First-principles data

formula & space group & system & method & remark & result & expt. \\
\hline
Zr4PtGa & I422 & - & PBEsol & - & computed band gap 0.00 eV & - \\
linzhiite (iron disilicide) & - & - & HSE06 & doubtful: it includes the strain energy of another functional's geometry & E_f -0.03 eV/atom & formation enthalpy -77.8 kJ/mol (tetragonal) \\
HgSb2S2Cl2 & C2/m & - & PBEsol & - & E_f -0.46 eV/atom & - \\
Nb₄Cu₃ & Cmmm & Pt-for-Cu substitution (PtCu), sublattice concentration 1/12 & r2SCAN & - & electronic DOS in a window of about ±0.4 eV centered on the Fermi energy 0.850 states/eV per atom & - \\
Ba₂Mg₄Sn₃Ge & C222 & - & PBEsol & - & electronic DOS in a window of about ±0.4 eV centered on the Fermi energy 0.279 states/eV per atom & - \\
SrCoRuGe₂ & I4̄m2 & neutral Co monovacancy (VCo), 25-atom cell, chemical potentials of the pure elements & r2SCAN & - & E_f 1.08 eV & - \\
LaRhGa₄Si₂ & P4/mmm & - & HSE06 & - & computed band gap 0.00 eV & - \\
Zr₅NbC₆ & C2/m & (010) surface, slab thickness = 9.8 Å & PBEsol & - & workfunction 3.22 eV & - \\
Zr₂Ti₂GeSi & P4mm & Al-for-Si substitution (AlSi), sublattice concentration 1/4 & HSE06 & - & substitutional energy 1.74 eV & - \\
LaY₂BiTe₂ & C2/m & - & HISS & - & electronic DOS in a window of about ±0.4 eV centered on the Fermi energy 0.422 states/eV per atom; formation energy referenced to the Immm phases of Y₃BiTe₂ and La₃BiTe₂ 8.707 meV per atom & - \\
Ti₂InN MAX phase & - & - & r2SCAN & - & a-axis lattice constant 3.073 Å; c lattice constant 14.04 Å & a = 3.07, c = 13.97 Å (hexagonal) \\
VNbO₄ & C2/c & (110) surface, slab thickness = 8.8 Å & PBEsol & - & workfunction 4.21 eV & - \\